When the reaction F* + Hf(MeCp)2Me(OMe) → OMe* + Hf(MeCp)2MeF (Hf(MeCp)2Me(OMe) = methoxo(methyl)bis(methylcyclopentadienyl)hafnium) on fluorine-functionalized amorphous SiO2 at a coverage of 4.1 F/nm² (1.45 nm² cell, gas at 10 Pa) is calculated with transition-state theory on HSE06-D3(BJ)//r²SCAN+rVV10 (remark: r2SCAN+rVV10 missed its lab check on sticking probabilities; a higher saddle may lie on the way; an unconfirmed saddle; from a constrained structure, not a true saddle; one patch of a glass that a learned potential made; the adsorbed molecule has a nearly broken bond; the slab has a lower form), the log10(k/s⁻¹) from the adsorbed state at 250 °C is 5.8.
When Mo(CO)6 adsorbed on a full inhibitor layer of hexafluoroacetylacetone (enol) (bound by Hhfac → C5HO2F6* + ½ H2; 2.8 per nm²), less one molecule per cell, on bare (100) face of TiN (1.78 nm² cell) is calculated with transition-state theory on r²SCAN+rVV10 (remark: not checked against measurements; its electronic state is in doubt; with estimated vibrations), the Arrhenius activation energy E_a,des for desorption of the intact molecule, T = 250 °C is 0.80 eV, the log10(A_des / s⁻¹) for molecular desorption at 250 °C is 18.9, the log10 of the molecular desorption rate constant in s⁻¹ at 150 °C is 9.3, the log10 of the molecular desorption rate constant in s⁻¹ at 250 °C is 11.2 and the log10 of the molecular desorption rate constant in s⁻¹ at 350 °C is 12.4.
We ran transition-state theory on rev-vdW-DF2//r²SCAN+rVV10 on the reaction Ru(EtCp)(dmpd) → Ru(dmpd)* + EtCp* (Ru(EtCp)(dmpd) = (2,4-dimethylpentadienyl)(ethylcyclopentadienyl)ruthenium) at a full inhibitor layer of butanethiol (bound by BuSH → C4H9S* + ½ H2; 6.1 per nm²), less one molecule per cell, on bare Cu(111) slab (1.48 nm² cell, gas at 10 Pa) (remark: not checked against measurements; a surface atom is drawn up, over an unknown barrier; from a constrained structure, not a true saddle; its electronic state is in doubt; with estimated vibrations) and found that its log10(k/s⁻¹) from the adsorbed state at 250 °C is -27.2.
We ran transition-state theory on rev-vdW-DF2//r²SCAN+rVV10 on the reaction MoCl5 → MoCl4* + Cl* at a full inhibitor layer of pinacolborane (bound by HBpin → BC6H12O2* + ½ H2; 2.7 per nm²) on bare W(110) slab (1.48 nm² cell, gas at 10 Pa) (remark: not checked against measurements; each molecule is taken to wait as the bound ion; from a constrained structure, not a true saddle; its electronic state is in doubt; the adsorbed precursor is ionized, so this holds only at about one per cell; the inhibitors move aside, over an unknown barrier; the rate leaves out the wait in a deeper state, so may be far too fast; the top may be a constrained point on the way into the layer; with estimated vibrations) and found that its Arrhenius activation energy at 400 °C, relative to the adsorbed state is 1.31 eV and its log10(k/s⁻¹) from the adsorbed state at 400 °C is 2.3.
We ran transition-state theory on HSE06-D3(BJ)//r²SCAN+rVV10 on the reaction [CH3S]* + HfCl4 → Cl* + [CH3S]HfCl3 at a full inhibitor layer of methanethiol (bound by MeSH + OH* → CH3S* + H2O; 3.3 per nm²) on a-HfO2 with an OH site density of 6.7 sites/nm² (1.19 nm² cell, gas at 10 Pa) (remark: not checked against measurements; from a constrained structure, not a true saddle; one patch of a glass that a learned potential made; the constraint may raise the top; the products lie above the transition state; with estimated vibrations) and found that its log10(k/s⁻¹) from the adsorbed state at 250 °C is 2.1.
When the reaction [C4H9S]* + HfCl4 → Cl* + [C4H9S]HfCl3 at a full inhibitor layer of butanethiol (bound by BuSH → C4H9S* + ½ H2; 5.7 per nm²) on O-precovered Ru(0001) (θ = 0.25 ML, hcp hollows, 2×2 structure) (1.76 nm² cell) is calculated with rev-vdW-DF2//r²SCAN+rVV10 (remark: not checked against measurements), the reaction energy including product desorption, relative to the separated reactants is 1.66 eV.
We ran r²SCAN+rVV10 on tetrakis(tert-butoxo)hafnium adsorbed on bare amorphous Al2O3 (1.11 nm² cell) (remark: crowded by its periodic images; one patch of a glass that a learned potential made) and found that its adsorption energy of the intact molecule, negative when bound is -3.88 eV.
When the reaction GeCl4 → GeCl3* + Cl* (opening one of the surface's Si-Ge bonds) on Si0.5Ge0.5(100)-(2×1):H (1 H per dimer atom) (1.22 nm² cell) is calculated with r²SCAN+rVV10 (remark: not checked against measurements; one random arrangement of the alloy; other bonds change too), the adsorbed-product state energy with respect to the isolated reactants is 0.34 eV.
We ran transition-state theory on optB88-vdW//r²SCAN+rVV10 on the reaction MoCl5 → MoCl5* (in which the surface's Si-Si bond parts) on (2×1)-reconstructed Si(100) with each dimer capped by one NH2 and one H (NH2 groups all on the same side of the row) (1.18 nm² cell, gas at 10 Pa) (remark: r2SCAN+rVV10 missed its lab check on sticking probabilities; includes a rearrangement of the surface; the adsorbed molecule has a nearly broken bond; with estimated vibrations) and found that its log10(k/s⁻¹) from the adsorbed state at 250 °C is -0.7.